{"compound": "Al₂BaSe₂S₂", "space_group": "Cccm", "method": "HSE06", "E_f [eV atom⁻¹]": -1.6}
{"compound": "V₃Li₂O₇", "space_group": "P1", "method": "r2SCAN+U", "E_f [eV atom⁻¹]": -2.4}
{"compound": "anti-CdI2-type Ta₂C", "method": "PBE", "E_f [eV atom⁻¹]": -0.6, "experimental value": "formation enthalpy = -51 kcal/mol (298 K)"}
{"compound": "Zn₃SeO₆", "space_group": "R3", "method": "r2SCAN", "E_f [eV atom⁻¹]": -1.2}
{"compound": "CuNaO₂", "space_group": "P4/mmm", "method": "PBE", "E_f [eV atom⁻¹]": -0.8}
{"compound": "W2TeSeS2", "space_group": "Pmn21", "method": "r2SCAN", "E_f [eV atom⁻¹]": -0.6}
{"compound": "TiInCl₃", "space_group": "Pnma", "method": "r2SCAN+rVV10", "E_f [eV atom⁻¹]": -1.5}
{"compound": "betaII-MnLi₂SiO₄", "method": "r2SCAN", "E_f [eV atom⁻¹]": -2.6}
{"compound": "Al₃CuZr₂", "space_group": "P6₃/mmc", "method": "r2SCAN", "E_f [eV atom⁻¹]": -0.6}
{"compound": "CrTlCl₃", "space_group": "C2/c", "method": "r2SCAN+U+rVV10", "E_f [eV atom⁻¹]": -1.3}
{"compound": "ZrCuF₆", "space_group": "I4/m", "method": "r2SCAN", "E_f [eV atom⁻¹]": -3.2}
{"compound": "Mn₂Li₈ON₄", "space_group": "I4/m", "method": "r2SCAN+rVV10", "E_f [eV atom⁻¹]": -0.9}
{"compound": "PdCs₂Cl₄", "space_group": "P4/mmm", "method": "r2SCAN", "E_f [eV atom⁻¹]": -1.7}
{"compound": "CuSrN", "space_group": "P4₂/mmc", "method": "r2SCAN", "E_f [eV atom⁻¹]": -0.5}
{"compound": "HgLi₂GeO₄", "space_group": "I4̄2m", "method": "r2SCANh", "E_f [eV atom⁻¹]": -1.7}
{"compound": "Ca₂PI", "space_group": "R3̄m", "method": "r2SCAN+rVV10", "E_f [eV atom⁻¹]": -1.6}